Computed values

crystal, space group, system, method, remark, magnetic moment per atom [μB per atom]
tetragonal C4H12Br2CuN20, P4nc, using the C4H12Cl2CuN20 cell parameters, LDA, -, 0.03
cubic Cr1 Cu1 Pt6, Fm-3m, at p = 4 GPa, MGGAC, -, 0.42
cubic Pt4 Ru1 Ta1, F-43m, -, MS-B86bl, -, 0.21
rhombohedral In4 Ir2 Mn1, R-3m, -, vdW-DF-cx, not the ground state, 0.48
orthorhombic manganese tetraboride, Pnnm, biaxially strained by +2% in the (100) plane, MS0, -, 0.13
rhombohedral C2 Li1 O6 V1, R-3, -, PBEsol+SOC, -, 0.20
orthorhombic Mo1 Nb2 S8 V1, Pmm2, -, HSE06+D3(BJ), -, 0.22
monoclinic C1 Fe2 Sc2 Sn2, C2/m, spins antiparallel between neighbouring (010) planes, LDA, -, 0.00
cubic Cu2 Ga1 Mn1, F-43m, -, r²SCAN, -, 0.93
monoclinic Co7 Hf2, C2/m, -, LDA, -, 0.75
cubic Ag1 Al1 Cu1 Mn1, F-43m, biaxially strained by +2% in the (001) plane, mBEEF, -, 0.99
Sr2CoSbO6, I4/m, on the lattice of Sr2CoBiO6, PBEsol, -, 0.39
tetragonal Al3 Co1 Cu8 Ti4, P4/mmm, at p = 16 GPa, r2SCAN+rVV10, -, 0.30
tetragonal Co4 Ta5 W1, P4/mmm, using the Ta5WMo4 cell parameters, r2SCAN+rVV10, -, 0.70
orthorhombic Fe1 Ir1 Mg1, Imma, magnetic configuration: parallel, LDA, -, 0.61
tetragonal Hf1 Mn2 Ru2 Ti2 Zr1, P-4m2, -, r²SCAN, doubtful, 0.17
Fe2PdPtTe8, C2/m, -1% biaxial strain in the (001) plane, r²SCAN, "doubtful: the run may have ended in a false, metastable or unconverged electronic or spin state", 0.22
tetragonal Mn1 Sn1 Sr1, P4/nmm, at p = 0.5 GPa, GAM, -, 0.00
Ti2FeAuCo2Al2, P-4m2, -, WC, not the ground state, 0.15
alpha-O, C2/m, -, rVV10+SOC, -, 1.00
trigonal Ba2 Mn1 O3, P-3m1, at p = 8 GPa, HSE03, -, 0.83
monoclinic I1 O1 V1, P2/c, -, PBE0, -, 0.00
orthorhombic Co1 Pd5, Cmmm, at p = 7.5 GPa, r2SCAN-L, -, 0.62
orthorhombic Co3 Ni2 Rh1, Amm2, biaxially strained by +2.4% in the (001) plane, optB88-vdW, -, 1.20
monoclinic Bi1 Mn2 Na3 O6, C2/m, at p = 10 GPa, r²SCAN, -, 0.00
cubic Fe6 Pd1 Pt1, Fm-3m, uniaxial [001] strain of +0.5%, PBEsol, -, 2.06
MnNi6In, P4/mmm, -, HSE06, -, 0.88
trirutile Ta2VO6, -, biaxially strained by +2% in the (100) plane, PBEsol, not the ground state, 0.33
orthorhombic Al2 Co3 Ir2 Pt1, Pmmm, -, PBEsol, -, 0.59
MnS6F2, C2/m, -, r2SCAN+rVV10, -, 0.56
NdNi4Cu, Cmmm, "+1.5% biaxial strain in the (001) plane, other dimensions held", PBEsol, "doubtful: the run may have ended in a false, metastable or unconverged electronic or spin state", 0.40
monoclinic Al2 Fe1 Mg2 S6, C2/m, -, SCAN, -, 0.36